Computed values

PET-OMat-S+D3(BJ) (machine-learned potential) run on Al2In2N3P (Cm) finished: minimum optical phonon frequency ω_min at the Γ point (imaginary modes negative) = 83.67 cm^-1